[CHGNet 0.3.0+D3(BJ) (machine-learned potential)] 1T-tin diselenide, under +3.38% shear between [112̄0] and [0001] (remark: doubtful: it relaxed to a cell whose proportions differ from the given one's by over 8%): energy relative to the unstrained structure = 0.337 meV per atom, shear stress τ = 0.145 GPa
[r2SCAN+D4] Na₃TeF (Pm3̄m), +3.6% strain along the [111] axis, no transverse cell relaxation: energy relative to the unstrained structure = 4.950 meV per atom, uniaxial tensile stress (negative in compression) = 2.106 GPa
[HSE06] ScSbSe (P4/nmm), uniaxial strain ε = +4.5% along [001] (remark: doubtful): energy relative to the unstrained structure = 13.46 meV per atom
[vdW-DF2] ZrSrN₂ (R3̄m), +2.4% biaxial strain parallel to (0001): energy relative to the unstrained structure = 17.69 meV per atom, average in-plane stress (σ_xx + σ_yy)/2 (tensile > 0) = 7.255 GPa
[PET-OMAD-S (machine-learned potential)] GaMg₂AgO₄ (I4̄2m), under +3.38% shear between [001] and [100]: energy relative to the unstrained structure = 2.040 meV per atom, shear stress τ = 1.506 GPa
[r2SCAN+rVV10] Rb2PbCd2Se4 (C2/m), +1% uniaxial strain along [010]: energy relative to the unstrained structure = 0.419 meV per atom, uniaxial tensile stress (negative in compression) = 0.436 GPa
[GGA-PBEsol] InBiTa2O8 (P-1), +0.8% biaxial strain in the (001) plane: energy relative to the unstrained structure = 1.206 meV per atom, average in-plane stress (σ_xx + σ_yy)/2 (tensile > 0) = 1.881 GPa
[GFN1-xTB (tight binding)] Al₂GaP₃ (P3m1), (0001) in-plane biaxial strain of -3.6%, no out-of-plane cell relaxation: energy relative to the unstrained structure = 32.40 meV per atom, average in-plane stress (σ_xx + σ_yy)/2 (tensile > 0) = -7.377 GPa
[GGA-PBEsol] B20 RuGe, uniaxial strain ε = -3% along [001]: energy relative to the unstrained structure = 6.960 meV per atom, uniaxial tensile stress (negative in compression) = -5.337 GPa
[r²SCAN] Ga₂AgLiS₄ (I4̄2m), +2.4% biaxial strain parallel to (001): energy relative to the unstrained structure = 6.403 meV per atom, average in-plane stress (σ_xx + σ_yy)/2 (tensile > 0) = 2.015 GPa
[PBEsol+D3(BJ)] Ge₂SSe₃ (Cm), -1.2% biaxial strain parallel to (001): energy relative to the unstrained structure = 2.209 meV per atom, average in-plane stress (σ_xx + σ_yy)/2 (tensile > 0) = -0.952 GPa
[PET-MAD-S 1.6 (machine-learned potential)] ZnW₂O₄ (Fd3̄m), -2.25% biaxial strain parallel to (111): energy relative to the unstrained structure = -0.226 meV per atom, average in-plane stress (σ_xx + σ_yy)/2 (tensile > 0) = 0.174 GPa
[r2SCAN+rVV10] Al₂Se₅ (C2/m), -3% strain along the [010] axis, no transverse cell relaxation: energy relative to the unstrained structure = 7.747 meV per atom, uniaxial tensile stress (negative in compression) = -3.301 GPa
[r2SCAN+SOC] bismuth selenide (Bi₂Se₃) (P2₁/m), -3% biaxial strain parallel to (100): energy relative to the unstrained structure = 10.85 meV per atom, average in-plane stress (σ_xx + σ_yy)/2 (tensile > 0) = -1.810 GPa
[PET-OMat-S (machine-learned potential)] Ag2ZnSiS4 (Pmn21), -1% biaxial strain in the (001) plane: energy relative to the unstrained structure = 1.376 meV per atom, average in-plane stress (σ_xx + σ_yy)/2 (tensile > 0) = -1.064 GPa
[PET-OMat-S (machine-learned potential)] Ba2ScO3F (P4/nmm), -2.4% uniaxial strain along [001], other dimensions held: energy relative to the unstrained structure = 3.773 meV per atom, uniaxial tensile stress (negative in compression) = -3.044 GPa